Calculated properties

Within DFT (PBEsol), gallium nitride (GaN4) (C2/m, No. 12) is found to have a lowest optical phonon at the zone centre (negative if imaginary) of 217.8 cm⁻¹. the Hf-V-Rh compound Hf2V3Rh (R-3m, No. 166) was studied in PET-OMAD-S (machine-learned potential), where its lowest optical phonon at the zone centre (negative if imaginary) equals 117.1 cm⁻¹. Within GFN1-xTB (tight binding), Al4PAs3 (Amm2, No. 38) is found to have a lowest optical phonon at the zone centre (negative if imaginary) of 48.28 cm⁻¹. BaNbO3 (P63/mmc) was studied in SevenNet-l3i5 (machine-learned potential), where its lowest optical phonon at the zone centre (negative if imaginary) equals 55.29 cm⁻¹. Cd2Mg4S3Se3 (P3m1) was studied in r2SCAN meta-GGA, where its lowest optical phonon at the zone centre (negative if imaginary) equals 26.43 cm⁻¹. Within PET-OMAD-S (machine-learned potential), InAl3Ga4As6P2 (Cm, No. 8) is found to have a lowest optical phonon at the zone centre (negative if imaginary) of 43.65 cm⁻¹. the Ru-Ni-Ag-Al compound Ru2NiAgAl6 (Amm2, No. 38) was studied in PET-OMat-S (machine-learned potential), where its lowest optical phonon at the zone centre (negative if imaginary) equals -25.57 cm⁻¹. BaPb3S4 (Cmmm) was studied in AM05, where its lowest optical phonon at the zone centre (negative if imaginary) equals -28.01 cm⁻¹. the Co-Pt-Cu-Al compound CoPtCuAl5 (P4mm, No. 99) was studied in PET-OMat-S (machine-learned potential), where its lowest optical phonon at the zone centre (negative if imaginary) equals 59.69 cm⁻¹. Mg6S2SeTe3 (P3m1, No. 156) was studied in PET-OMat-S (machine-learned potential), where its lowest optical phonon at the zone centre (negative if imaginary) equals 23.06 cm⁻¹. Sr4CaTe5 (R-3m) was studied in SevenNet-l3i5 (machine-learned potential), where its lowest optical phonon at the zone centre (negative if imaginary) equals 34.46 cm⁻¹. Al3N2As (I-4m2, No. 119) (biaxially strained by -0.75% in the (001) plane) was studied in PET-OMAD-S (machine-learned potential), where its lowest optical phonon at the zone centre (negative if imaginary) equals 140.5 cm⁻¹.